Computed values

MoGe<sub>2</sub>(100) (space group Pnma, No. 62), film thickness 12.6 Å
functional: PBEsol
mean nearest-neighbour distance: 2.574 angstrom
film thickness (nucleus to nucleus): 11.62 angstrom
shortest interatomic distance: 2.535 angstrom

CrAu<sub>4</sub>(110) (space group I4/m, No. 87), film thickness 4.6 Å
functional: PBE
mean nearest-neighbour distance: 2.768 angstrom
film thickness (nucleus to nucleus): 3.331 angstrom
shortest interatomic distance: 2.753 angstrom

V<sub>2</sub>TaMoC<sub>4</sub>(010) (space group C2/m, No. 12), film thickness 4.5 Å
functional: PBEsol
mean nearest-neighbour distance: 2.046 angstrom
film thickness (nucleus to nucleus): 3.074 angstrom
shortest interatomic distance: 1.964 angstrom

FeNiAs<sub>4</sub>(11-20) (space group R-3m, No. 166), film thickness 4.1 Å
functional: PBEsol
remark: doubtful
mean nearest-neighbour distance: 2.347 angstrom
film thickness (nucleus to nucleus): 2.336 angstrom
shortest interatomic distance: 2.300 angstrom

FeCl<sub>2</sub> (space group R-3m, No. 166), ultrathin sheet, 3 ML
functional: rev-vdW-DF2
mean nearest-neighbour distance: 2.450 angstrom
thickness d from the bottommost to the topmost atom: 14.62 angstrom
average interlayer spacing: 5.899 angstrom

In3As2Sb (space group I-4m2), (100) surface, 4.4 Å film
functional: r²SCAN
mean nearest-neighbour distance: 2.632 angstrom
film thickness (nucleus to nucleus): 3.635 angstrom
shortest interatomic distance: 2.584 angstrom

In<sub>2</sub>SbBi (space group P4mm, No. 99), ultrathin sheet, 4 ML
functional: PBE+D3(BJ)
mean nearest-neighbour distance: 3.029 angstrom
thickness d from the bottommost to the topmost atom: 18.41 angstrom
average interlayer spacing: 4.914 angstrom

BiSbTe<sub>3</sub> (space group P2/m, No. 10), ultrathin sheet, number of layers: 1
functional: PBE+D3(BJ)
mean nearest-neighbour distance: 3.037 angstrom
thickness d from the bottommost to the topmost atom: 7.535 angstrom
a-axis lattice constant: 4.286 angstrom
b-axis lattice constant: 7.449 angstrom

Cu, (0001) film, about 15 Å thick, with Pd for the outermost Cu
functional: PBE
mean nearest-neighbour distance: 2.568 angstrom
thickness d from the bottommost to the topmost atom: 12.78 angstrom
nearest-neighbour distance from a substitution site to the rest of the slab: 2.665 angstrom

MoSeTe (space group Pmma), sheet, 1 layer
functional: PBE+D3(BJ)
mean nearest-neighbour distance: 2.593 angstrom
thickness d from the bottommost to the topmost atom: 3.683 angstrom
a-axis lattice constant: 3.394 angstrom
b-axis lattice constant: 5.859 angstrom

anatase-type ZrO<sub>2</sub>(110), film thickness 7.1 Å
functional: PBEsol
mean nearest-neighbour distance: 1.993 angstrom
film thickness (nucleus to nucleus): 5.862 angstrom
shortest interatomic distance: 1.933 angstrom

hexagonal Ag<sub>2</sub>O(10-10) (space group P-3m1, No. 164), film thickness 11.1 Å
functional: PBE
mean nearest-neighbour distance: 2.251 angstrom
film thickness (nucleus to nucleus): 9.418 angstrom
shortest interatomic distance: 2.193 angstrom

BiSbSTe<sub>2</sub>(010) (space group C2/m, No. 12), film thickness 4.2 Å
functional: PBE
mean nearest-neighbour distance: 2.648 angstrom
film thickness (nucleus to nucleus): 3.652 angstrom
shortest interatomic distance: 2.421 angstrom

InGaSeTe (space group P3m1), sheet, 1 layer
functional: PBE+D3(BJ)
mean nearest-neighbour distance: 2.648 angstrom
thickness d from the bottommost to the topmost atom: 5.204 angstrom
a-axis lattice constant: 4.053 angstrom

Hf<sub>6</sub>Al<sub>2</sub>CN(110) (space group C2/m, No. 12), film thickness 12.7 Å
functional: PBEsol
mean nearest-neighbour distance: 2.319 angstrom
film thickness (nucleus to nucleus): 11.56 angstrom
shortest interatomic distance: 2.038 angstrom

RuNi<sub>2</sub>Al<sub>3</sub>(100) (space group Cmmm, No. 65), film thickness 4.0 Å
functional: r²SCAN
mean nearest-neighbour distance: 2.481 angstrom
film thickness (nucleus to nucleus): 2.204 angstrom
shortest interatomic distance: 2.476 angstrom

B1 VC(001), film thickness 14.4 Å
functional: PBEsol
mean nearest-neighbour distance: 2.009 angstrom
film thickness (nucleus to nucleus): 12.46 angstrom
shortest interatomic distance: 1.916 angstrom

Al<sub>4</sub>PN<sub>3</sub>, ultrathin sheet
functional: PBEsol
mean nearest-neighbour distance: 1.867 angstrom
thickness d from the bottommost to the topmost atom: 0.000 angstrom
a-axis lattice constant: 6.618 angstrom
mean bond length at the N site for 3-fold coordination: 1.842 angstrom
mean bond length at the P site for 3-fold coordination: 2.144 angstrom

Tl2O (space group R-3m), sheet, 3 layers
functional: r²SCAN+D3(BJ)
mean nearest-neighbour distance: 2.533 angstrom
thickness d from the bottommost to the topmost atom: 15.93 angstrom
average interlayer spacing: 6.444 angstrom

ordered NiGe<sub>0.5</sub>Si<sub>0.5</sub>(010) (space group P2<sub>1</sub>/m, No. 11), film thickness 3.4 Å
functional: PBE
mean nearest-neighbour distance: 2.248 angstrom
film thickness (nucleus to nucleus): 2.938 angstrom
shortest interatomic distance: 2.212 angstrom

rock-salt ScSb(001) (space group Fm-3m, No. 225), film thickness 5.9 Å
functional: PBE
mean nearest-neighbour distance: 2.922 angstrom
film thickness (nucleus to nucleus): 3.331 angstrom
shortest interatomic distance: 2.922 angstrom

BiSb<sub>3</sub>STe<sub>5</sub> (space group Cm, No. 8), ultrathin sheet, 2 ML
functional: PBE+D3(BJ)
mean nearest-neighbour distance: 2.812 angstrom
thickness d from the bottommost to the topmost atom: 9.742 angstrom
average interlayer spacing: 6.150 angstrom

C11b WSi<sub>2</sub>(001), film thickness 11.7 Å
functional: PBEsol
mean nearest-neighbour distance: 2.557 angstrom
film thickness (nucleus to nucleus): 10.28 angstrom
shortest interatomic distance: 2.528 angstrom

ZrTiO4 (space group P21), (001) surface, 10.1 Å film
functional: PBEsol
mean nearest-neighbour distance: 1.962 angstrom
film thickness (nucleus to nucleus): 9.306 angstrom
shortest interatomic distance: 1.885 angstrom